Computed values

At the r2SCAN level, the (010) surface plane of Al1 As2 Ga2 P1 in Imm2, orthorhombic (thickness t = 4.0 Å) shows a conduction band minimum below the vacuum level of 3.60 eV.
According to HSE06, the (010) surface plane of Mn1 O8 Sb2 Sn1 in Cmmm, orthorhombic (thickness t = 3.4 Å) (remark: not the ground state; doubtful) has a conduction band minimum below the vacuum level of 5.62 eV.
According to optB88-vdW, an atomically thin sheet of Br1 Lu1 O1 in R-3m, rhombohedral (layer count 2) has a conduction band minimum below the vacuum level of 3.66 eV.
According to HSE06, the (11-20) surface of ScAg2InO4 in P-3m1 (8.1 Å film) has a conduction band minimum below the vacuum level of 3.45 eV.
According to HISS, the (010) surface of K2AuCoO4 in Amm2 (6.6 Å film) has a conduction band minimum below the vacuum level of 1.89 eV.
According to HISS+SOC, the (100) surface plane of Cd1 Te5 Zn4 in I-4, tetragonal (thickness t = 14.6 Å) has a conduction band minimum below the vacuum level of 3.70 eV.
According to PBEsol, the (100) surface plane of Al1 Cu2 In1 Te4 in I-42m, tetragonal (thickness t = 9.1 Å) has a conduction band minimum below the vacuum level of 3.98 eV.
At the HSE06 level, the (10-10) surface plane of Ge2 Si1 Sn1 in P-3m1, trigonal (14.3 Å thick hydrogen-passivated film) shows a conduction band minimum below the vacuum level of 3.84 eV.